compound, space group, method, HSE06 birefringence at 248 nm (if below the direct band gap), "n at 248 nm (HSE06, for ħω < direct Eg)"
F6 Ni2 Sr1, P-31m, "HSE06 with independent particles, at 248 nm", 0.011, 1.51